First-principles data

AlFe9Si6 [C2/m], distant pair by MACE-MPA-0 (machine-learned potential) => defect–defect interaction energy (negative if attractive) -0.020 eV
Ag4Te11SI4 [P1], mid pair by DFT-r2SCAN => defect–defect interaction energy (negative if attractive) -0.021 eV